N_Si–H near the SiO2-on-Si(001) interface, model 3, 7.3 Å into the Si from interface 1
functional: TASK
remark: one site in one model; one charge is only metastable; the passivant doesn't stay bonded at the defect; the same calculation in HSE06 missed its lab check
Fermi energy relative to the Si VBM at which charge states +1 and 0 are equally stable: -0.80 eV

O vacancy with added 2 H near the interface of HfO2/SiO2 on Si(001) (model 2), 0.0 Å into the Si from interface 1, the upper (001) face of Si against SiO2
functional: HISS
remark: one site in one model; a metastable level in HSE06; the same calculation in HSE06 missed its lab check
Fermi energy relative to the Si VBM at which charge states +2 and +1 are equally stable: 0.62 eV